Formula  Symmetry  Theory  ΔE (vs. I-42d phase) [meV atom⁻¹]
AgInSe2  R-3m  PET-MAD-S 1.6 (machine-learned potential)  59.16